First-principles data

r²SCAN gives ordered Hf₀.₅Zr₁.₅N in P3̄m1, No. 164 a shear modulus of 80 GPa and a Young's modulus of 206 GPa.
r²SCAN gives YAG (Al₅Y₃O₁₂) an electronic permittivity of 3.40, a lowest optical vibration at Γ of 120 cm⁻¹, a highest vibration at Γ, with the longitudinal shift of 867 cm⁻¹ and a mean frequency of the polar vibrations of 261 cm⁻¹. As measured, it has an electronic permittivity of 3.5 (garnet).
HSE gives spinel Ga₂ZnO₄ in Fd3̄m, No. 227 a calculated least direct gap of 4.56 eV and a calculated band gap with spin-orbit coupling of 4.36 eV.
r2SCAN, from the optical spectrum predicts that Ga₂Mn₆C in P4/mmm, No. 123 has a plasma energy of the free electrons of 3.45 eV.
r2SCAN0 predicts that AuZn₂F₅ in C2/c, No. 15 has a static dielectric constant of 6.9.
r2SCAN+U+rVV10, with HSE06's ε∞ gives Fe9Ti7O24 in P1 a highest vibration at Γ, with the longitudinal shift of 754 cm⁻¹.
r²SCAN predicts that the (110) surface of AgHg2BS4 in Pmn21 has a surface energy of 0.19 J/m².
r²SCAN gives La₃CSb in P6₃/mmc, No. 194 a shear modulus of 25 GPa and a Young's modulus of 62 GPa.
r2SCAN+rVV10 predicts that the (201) surface of Bi₃Tm₄Te in Cmmm, No. 65 has a work function of 3.52 eV.
r²SCAN predicts that Mn3Fe3Si2B in P-62m has a largest atomic moment of 2.93 μB, a magnetisation of 1.74 T, a size of the spin polarisation at Fermi level of 42 % and a lead of parallel spins over the best other order of 27 meV per magnetic atom.
HSE predicts that Ga2Ge2O7 in P21/c has a calculated least direct gap of 4.55 eV.
harmonic phonons in HSE06 (as a correction to r2SCAN's, with PBEsol+U's Born charges) gives NiMgGe₂O₆ in C2/c, No. 15 a mean phonon frequency by HSE06 of 410 cm⁻¹, a zero-point energy by HSE06 of 76.2 meV per atom, a lowest phonon among the waves that double the cell (negative if imaginary) by HSE06 of 79 cm⁻¹, a top of the phonon spectrum by HSE06 of 905 cm⁻¹, a root-mean-square displacement of O along one axis at 0 K by HSE06 of 0.0532 Å and a mean force constant of O by HSE06 of 276 N/m.
r2SCAN, with independent particles predicts that Hf₃YN₄ in P6₃/mmc, No. 194 has a film's extinction coefficient k at 248 nm of 0.88 and a film's refractive index n at 248 nm of 2.56.
r2SCAN+rVV10 gives SnHgK₂Se₄ in I4̄2m, No. 121 a density of 5.28 g/cm³, an energy above competing phases of -26 meV/atom and a cohesive energy of 2.99 eV/atom. In experiments on SnHgK2Se4 (tetragonal), the density is 5.237 g/cm³ (X-ray density).
r2SCAN+rVV10 gives Ti₄CN in P2₁/c, No. 14 a width of the hyperbolic range of photon energy of 0.00 eV, a chroma C* of 1, a lightness L* of 73, a redness a* of 0.00, a yellowness b* of 0.0 and a least plasma energy over polarisations of 3.33 eV.
r2SCAN+rVV10 predicts that Cu₂LaSb₂ in Cmcm, No. 63 has a formation energy of -0.62 eV per atom.